Calculations on CuAg2Sr2O2Se2 (I4/mmm, no. 139) with MACE-MPA-0 (machine-learned potential) yield a K0 of 60 GPa. With LDA, we obtain for full-Heusler Fe2TiGe (Fm-3m, no. 225) a K0 of 252 GPa. With r²SCAN, we obtain for NiIrBa2O6 (Fm-3m, no. 225) (remark: doubtful: the cell isn't fully relaxed) a K0 of 131 GPa. Calculations on Rh6Zr7 (R-3m, no. 166) with MACE-MPA-0 (machine-learned potential) yield a K0 of 152 GPa. Calculations on Ni2La3 (I4/mmm, no. 139) with PBEsol yield a K0 of 43 GPa. Calculations on C7H4I2Se (P21/m) with rVV10 yield a K0 of 15 GPa. With MACE-MPA-0 (machine-learned potential), we obtain for CuSr2N2O8 (C2/m, no. 12) a K0 of 57 GPa. Calculations on GaPdMg (P21/c, no. 14) with PBEsol yield a K0 of 84 GPa.